DFT-r2SCAN predicts that Co5Ga2As2 (#166) has a density of 7.38 g/cm³, an energy above competing phases of 193 meV/atom, a cohesive energy of 3.90 eV/atom and a states at Fermi level of 0.67 per eV per atom.

r²SCAN+rVV10 predicts that CsTlTe2 (#140) has a density of 6.24 g/cm³, an energy above competing phases of 11 meV/atom and a cohesive energy of 2.73 eV/atom.

Experimentally, Tl4P2O7 (monoclinic) has a density of 6.786 g/cm³ (293 K). DFT-r2SCAN predicts that thallous pyrophosphate (#164) has a density of 7.56 g/cm³, an energy above competing phases of 11 meV/atom and a cohesive energy of 4.48 eV/atom.

r²SCAN+U gives SrMnO3 (Pm-3m) a density of 5.78 g/cm³ and an energy above competing phases of 40 meV/atom.

r²SCAN+rVV10 predicts that (H3O)8HgSn3Cl24·32H2O (#2) has a density of 2.07 g/cm³, an energy above competing phases of 7 meV/atom and a cohesive energy of 3.38 eV/atom.

r²SCAN+rVV10 predicts that Na4Ag2VCl8 (#139) has a density of 3.20 g/cm³, an energy above competing phases of 19 meV/atom and a cohesive energy of 3.42 eV/atom.

DFT-r2SCAN predicts that CsCo20As6 (#164) has a density of 7.92 g/cm³, an energy above competing phases of 103 meV/atom, a cohesive energy of 4.19 eV/atom and a states at Fermi level of 0.78 per eV per atom.

SCAN predicts that CuHgBe2AlTe5 (#21) has a density of 5.93 g/cm³.

r²SCANh predicts that In15IrMo8O48 (#42) has a density of 6.59 g/cm³.

DFT-r2SCAN gives cobalt mononitride (#216) a density of 6.30 g/cm³, an energy above competing phases of 119 meV/atom, a cohesive energy of 4.65 eV/atom and a states at Fermi level of 0.47 per eV per atom.

DFT-r2SCAN gives Cu6Si (#166) a density of 8.38 g/cm³, an energy above competing phases of 45 meV/atom, a cohesive energy of 4.02 eV/atom and a states at Fermi level of 0.27 per eV per atom.

r²SCAN+rVV10 gives In2TeS2 (Cm) a density of 5.53 g/cm³, an energy above competing phases of 98 meV/atom, a cohesive energy of 3.35 eV/atom and a states at Fermi level of 0.10 per eV per atom.

DFT-r2SCAN gives Pd5Sb (#12) a density of 11.38 g/cm³, an energy above competing phases of -11 meV/atom, a cohesive energy of 4.16 eV/atom and a states at Fermi level of 0.47 per eV per atom.

r²SCAN+rVV10 predicts that RuVO2F6 (#1) has a density of 4.08 g/cm³, an energy above competing phases of 32 meV/atom and a cohesive energy of 4.52 eV/atom.

r²SCAN+U predicts that Ni7CrNb16O48 (#5) has a density of 5.59 g/cm³ and an energy above competing phases of 7 meV/atom.

DFT-r2SCAN gives calcium silicon nitride (#122) a density of 3.33 g/cm³, an energy above competing phases of 17 meV/atom and a cohesive energy of 5.51 eV/atom.